{"formula": "a-InGaZnO4 at a low density of 4.75 g/cm³", "case": "metal atom (of those within 4 Å) whose 1s level changes most at an O vacancy (charge +2)", "xc": "r2SCAN ΔSCF", "remark": "not checked against measurements; a learned potential made the glass; some sites aren't minima in HSE06; some sites include a lasting rearrangement of the glass", "site-to-site variation (1σ) in the In 3d core-level shift across the 13 sites where the atom in question is In [eV]": 0.29}